Simulation summary

## calcium silver indium germanide (Ca2Ag3InGe4) in P-4m2, No. 115
r²SCAN results
⟨V_Bader⟩(Ca): 15.0 Å3
⟨V_Bader⟩(Ag): 22.4 Å3
⟨V_Bader⟩(In): 21.3 Å3
⟨V_Bader⟩(Ge): 23.5 Å3

## Fe3Al13 in R3c
r²SCAN results
⟨V_Bader⟩(Fe): 32.4 Å3
⟨V_Bader⟩(Al): 10.1 Å3

## ruthenium platinum phosphide (RuPtP) in Pnma, No. 62
r²SCAN results
⟨V_Bader⟩(Ru): 14.6 Å3
⟨V_Bader⟩(Pt): 17.7 Å3
⟨V_Bader⟩(P): 11.3 Å3

## barium ruthenium gallium phosphide (BaRuGaP) in P4/nmm, No. 129
r²SCAN results
⟨V_Bader⟩(Ba): 28.7 Å3
⟨V_Bader⟩(Ru): 16.6 Å3
⟨V_Bader⟩(Ga): 30.1 Å3
⟨V_Bader⟩(P): 21.0 Å3

## AmO12P4Rb2 in I-4, No. 82
r²SCAN results
⟨V_Bader⟩(Rb): 24.9 Å3
⟨V_Bader⟩(Am): 21.0 Å3
⟨V_Bader⟩(P): 3.0 Å3
⟨V_Bader⟩(O): 16.5 Å3

## NaLiScCl5 in C2/c
r²SCAN+rVV10 results
⟨V_Bader⟩(Na): 10.8 Å3
⟨V_Bader⟩(Li): 3.5 Å3
⟨V_Bader⟩(Sc): 9.6 Å3
⟨V_Bader⟩(Cl): 33.3 Å3

## intermetallic La5Ru3 in P-1, No. 2
r²SCAN results
⟨V_Bader⟩(La): 25.7 Å3
⟨V_Bader⟩(Ru): 29.0 Å3

## KMn2InBr6 in C2/c
r²SCAN+U+rVV10 results
⟨V_Bader⟩(K): 21.4 Å3
⟨V_Bader⟩(Mn): 15.4 Å3
⟨V_Bader⟩(In): 29.7 Å3
⟨V_Bader⟩(Br): 40.8 Å3

## copper indium gallium telluride (Cu2InGaTe4) in I-42m, No. 121
r²SCAN+rVV10 results
⟨V_Bader⟩(Cu): 17.0 Å3
⟨V_Bader⟩(In): 24.3 Å3
⟨V_Bader⟩(Ga): 18.4 Å3
⟨V_Bader⟩(Te): 37.5 Å3

## titanium tin nitride (Ti4Sn2N) in I4/mmm, No. 139
r²SCAN results
⟨V_Bader⟩(Ti): 11.6 Å3
⟨V_Bader⟩(Sn): 30.8 Å3
⟨V_Bader⟩(N): 11.2 Å3

## BiSb2Sc4Se in P2/m, No. 10
r²SCAN results
⟨V_Bader⟩(Sc): 12.3 Å3
⟨V_Bader⟩(Bi): 39.0 Å3
⟨V_Bader⟩(Sb): 38.2 Å3
⟨V_Bader⟩(Se): 32.8 Å3

## ScCrPd6 in P4/mmm
r²SCAN results
⟨V_Bader⟩(Sc): 9.8 Å3
⟨V_Bader⟩(Cr): 10.9 Å3
⟨V_Bader⟩(Pd): 16.9 Å3

## bismuth telluride (Bi3Te) in Pmm2, No. 25
r²SCAN+rVV10 results
⟨V_Bader⟩(Bi): 32.9 Å3
⟨V_Bader⟩(Te): 36.2 Å3

## LaMgPd2Zn2 in P-3m1
r²SCAN results
⟨V_Bader⟩(La): 23.3 Å3
⟨V_Bader⟩(Mg): 6.1 Å3
⟨V_Bader⟩(Pd): 25.8 Å3
⟨V_Bader⟩(Zn): 17.7 Å3

## Ca2Ru2Ga3 in C2/m
r²SCAN results
⟨V_Bader⟩(Ca): 14.5 Å3
⟨V_Bader⟩(Ru): 24.7 Å3
⟨V_Bader⟩(Ga): 19.8 Å3

## intermetallic Nb5Au2 in I4/mmm, No. 139
r²SCAN results
⟨V_Bader⟩(Nb): 17.1 Å3
⟨V_Bader⟩(Au): 19.8 Å3

## C6H4Br5Mo2S4 in R-3
r²SCAN+rVV10 results
⟨V_Bader⟩(Mo): 13.7 Å3
⟨V_Bader⟩(C): 11.5 Å3
⟨V_Bader⟩(H): 6.1 Å3
⟨V_Bader⟩(S): 25.0 Å3
⟨V_Bader⟩(Br): 34.6 Å3

## EuGaAl3 in I4mm
r²SCAN results
⟨V_Bader⟩(Eu): 20.7 Å3
⟨V_Bader⟩(Ga): 29.6 Å3
⟨V_Bader⟩(Al): 17.2 Å3

## intermetallic Y2ScZn2 in P4/mbm, No. 127
r²SCAN results
⟨V_Bader⟩(Y): 18.3 Å3
⟨V_Bader⟩(Sc): 19.9 Å3
⟨V_Bader⟩(Zn): 31.2 Å3

## intermetallic La8PtAg2 in C2/m, No. 12
r²SCAN results
⟨V_Bader⟩(La): 29.7 Å3
⟨V_Bader⟩(Pt): 36.7 Å3
⟨V_Bader⟩(Ag): 34.5 Å3

## intermetallic Ba3Pt3In in C2/m, No. 12
r²SCAN results
⟨V_Bader⟩(Ba): 27.9 Å3
⟨V_Bader⟩(Pt): 32.3 Å3
⟨V_Bader⟩(In): 22.1 Å3

## intermetallic Sc8AuGa2 in C2/m, No. 12
r²SCAN results
⟨V_Bader⟩(Sc): 16.1 Å3
⟨V_Bader⟩(Au): 40.5 Å3
⟨V_Bader⟩(Ga): 36.4 Å3

## AuInTe2 in Pbcn
r²SCAN+rVV10 results
⟨V_Bader⟩(Au): 30.1 Å3
⟨V_Bader⟩(In): 23.2 Å3
⟨V_Bader⟩(Te): 37.1 Å3

## Y2AsSe in R-3m
r²SCAN results
⟨V_Bader⟩(Y): 15.9 Å3
⟨V_Bader⟩(As): 33.1 Å3
⟨V_Bader⟩(Se): 32.7 Å3

## barium palladium fluoride (BaPd2F8) in C2/m, No. 12
r²SCAN results
⟨V_Bader⟩(Ba): 25.5 Å3
⟨V_Bader⟩(Pd): 12.5 Å3
⟨V_Bader⟩(F): 15.0 Å3

## DyK3O7Si2 in P63/mcm, No. 193
r²SCAN results
⟨V_Bader⟩(K): 19.6 Å3
⟨V_Bader⟩(Dy): 13.7 Å3
⟨V_Bader⟩(Si): 2.8 Å3
⟨V_Bader⟩(O): 17.0 Å3

## BaSr3Ag in P21/m
r²SCAN results
⟨V_Bader⟩(Ba): 49.5 Å3
⟨V_Bader⟩(Sr): 44.6 Å3
⟨V_Bader⟩(Ag): 63.6 Å3

## Ba4O9Sb2 in P63/mmc, No. 194
r²SCAN results
⟨V_Bader⟩(Ba): 25.6 Å3
⟨V_Bader⟩(Sb): 9.2 Å3
⟨V_Bader⟩(O): 16.0 Å3

## platinum tin selenide (PtSnSe) in Pca21, No. 29
r²SCAN results
⟨V_Bader⟩(Pt): 21.9 Å3
⟨V_Bader⟩(Sn): 19.0 Å3
⟨V_Bader⟩(Se): 22.1 Å3

## Ag3AsSe4 in Pmn21
r²SCAN+rVV10 results
⟨V_Bader⟩(Ag): 21.5 Å3
⟨V_Bader⟩(As): 18.0 Å3
⟨V_Bader⟩(Se): 28.5 Å3

## GeTe3V in P-1, No. 2
r²SCAN+rVV10 results
⟨V_Bader⟩(Ge): 19.5 Å3
⟨V_Bader⟩(V): 12.6 Å3
⟨V_Bader⟩(Te): 36.3 Å3

## intermetallic BaPt in Cmcm, No. 63
r²SCAN results
⟨V_Bader⟩(Ba): 27.1 Å3
⟨V_Bader⟩(Pt): 32.1 Å3